Calculated properties

Nb_4 on a bare (110)-oriented rutile TiO2 substrate, lowest total energy among the structures sampled, no cluster-surface reaction by rev-vdW-DF2 (remark: the same calculation in r2SCAN+rVV10 missed its lab check; rests on an intact structure that is metastable against reacting with the surface; a cluster changed between flat and heaped in this method; depends on the slab's thickness) → energy per atom relative to the bulk metal 1.23 eV, energy required to break up into separate 2- and 2-atom clusters on the surface 1.87 eV